Computed values

With r2SCAN+rVV10, we obtain for RhTe2Tl (space group R-3m) a compression modulus of 51 GPa.
Calculations on Co3GeSc2 (11-22) (space group P6_3/mmc) with r2SCAN yield a surface energy γ of 1.96 J/m^2.
With HSE06+D3, we obtain for Cs3S8TlW2 (space group Pc) a calculated smallest direct band-gap energy E_g,dir of 2.91 eV, a calculated electronic band gap E_g with SOC included of 2.85 eV, a mass density of 4.76 g/cm³ and a formation energy with respect to competing phases of 39 meV atom⁻¹.
With r2SCAN, we obtain for B3C3Li2 (space group P6_3/mcm) a compression modulus of 137 GPa.